Crystal, Case, Theory, Remark, "Energy of the transition state less that on the clean surface, both relative to the gas [eV]"
reaction HI* → H* + I* on Ru(0001) precovered with 1.3 hfac per nm², "1.59 nm² cell, hfac: hexafluoroacetylacetonate", RPBE//rev-vdW-DF2, the clean surface's value is doubtful; the saddle is mainly another motion than the bond's breaking; the clean surface's cell may differ in width, 0.02
elementary step HCHO(ads) → CH₂(ads) + O(ads) on Mo(110) at a toluene precoverage of 1.1 nm⁻², in-plane cell area 1.75 nm², rev-vdW-DF2, this method missed its lab check on clean surfaces' barriers; the clean surface's cell may differ in width, -0.02
the reaction Rh(C2H4)2(acac)* → Rh(CH3C(O)CHC(CH2)O)(C2H4)2* + H* on Rh(111) precovered with 5.1 C2H5 per nm², "1.57 nm² cell, acac: acetylacetonate", optB88-vdW//rev-vdW-DF2, "the same calculation in rev-vdW-DF2 missed its lab check on clean surfaces' barriers; the barrier may be too high, as the path starts above the reactants' lowest state; it binds differently on the clean surface", 2.53
"elementary step SiHCl₃* → SiCl₃* + H* on CoSi₂(111) (Si termination) with N,N'-diisopropylacetamidinate pre-adsorbed at 1.3 per nm²", "1.49 nm² cell, iPr-amd: N,N'-diisopropylacetamidinate", r2SCAN+rVV10//rev-vdW-DF2, the same calculation in rev-vdW-DF2 missed its lab check on clean surfaces' barriers; the clean surface's cell may differ in width, 0.21